Calculated properties

At the AM05 level, D03 Mn3Si (remark: doubtful) shows a net magnetic moment μ of 0.27 Bohr magnetons per atom.
According to DFT-LDA, a Sc-on-Y substitution (next to 2 B and 4 Se) in Y5BSe4 (space group I4/m, #87) (sublattice concentration 1/15) (remark: doubtful: it includes the strain energy of another functional's geometry) has an energy of substitution of 0.51 eV.
According to HSE06 hybrid DFT, an Au-on-Ni substitution in intermetallic RuNiCu8Al2 (space group P3m1, #156) (sublattice concentration 1/4) has a density of states N(E) averaged over approximately E_F ± 0.4 eV of 0.341 states/eV per atom.
At the r2SCAN+rVV10 level, a neutral Sc vacancy in ScNiNO (space group Pmmm, #47) (32-atom simulation cell) (remark: doubtful) shows a net spin magnetisation per cell of 0.003 μ_B and a maximum spin magnetic moment on a single atom of 1.517 μ_B.
According to r2SCAN meta-GGA, the (100) face of AlB5N6 (space group C2, #5) (film thickness 4.0 Å) has an E_vac − E_CBM of 5.97 eV.
According to vdW-DF2, the (11-20) face of actinium copper fluoride (AcCuF6) (space group R-3m, #166) (film thickness 3.6 Å) has an E_vac − E_CBM of 7.84 eV.
At the HSE06 hybrid DFT level, a Sb-on-Si substitution (next to 1 Mo, 5 Si and 4 W) in tantalum tungsten molybdenum silicide (TaW2Mo2Si10) (space group I4/mmm, #139) (10% Sb doping) shows a density of states N(E) averaged over approximately E_F ± 0.4 eV of 0.194 states/eV per atom.
According to BEEF-vdW, ordered V2Mo0.75W0.25Ni (space group I4/mmm, #139) (remark: doubtful: it includes the strain energy of another functional's geometry) has an energy of mixing ΔE_mix (reference states: V2MoNi and V2WNi, both in space group P4/mmm) of 0.067 meV atom⁻¹.